Calculated properties

HSE06+D3(BJ) run on H-decorated V_O near the interface of amorphous Al2O3 on SnO(001), 1.1 Å into the amorphous Al2O3 from interface 1 (remark: one site in one model; shallow levels aren't counted; a nearby site is lower; a lower state of another sort isn't counted) finished: q (E_VBM ≤ EF ≤ E_CBM, SnO) = 1 e